Simulation summary

compound & symmetry & system & theory & mean atomic volume [Å3/atom] \\
\hline
MgSc6HfO12 & C2 & -1.5% biaxial strain in the (001) plane & SevenNet-l3i5 (machine-learned potential) & 14.1 \\